{"formula": "V_O–2H complex in low-density a-InGaZnO4 (5.24 g/cm³)", "case": "site-averaged value", "xc": "HSE06", "remark": "a learned potential made the glass; not checked against measurements; the RPA puts such levels lower in energy", "charge-state transition level (2+/0) under the CBM [eV]": -0.35, "Ec − E(+2/0), both charge states taken after any downhill hop [eV]": -0.20}